First-principles data

chalcopyrite ZnGeAs2 [I-42d], Sb on Ge's site, in the growth that favours it most by r2SCAN with HSE06 band edges (remark: further charges may be stable) => formation energy with Fermi level at valence band top (charge +1) 0.23 eV, formation energy with Fermi level at valence band top (charge 0) 1.26 eV, formation energy with Fermi level at valence band top (charge -1) 2.56 eV
Ga4SbAs3 [P-43m], Nd on Ga's site, in the growth that favours it most by r2SCAN+rVV10 with HSE06 band edges => formation energy with Fermi level at valence band top (charge +1) 2.96 eV, formation energy with Fermi level at valence band top (charge 0) 2.33 eV, formation energy with Fermi level at valence band top (charge -1) 4.15 eV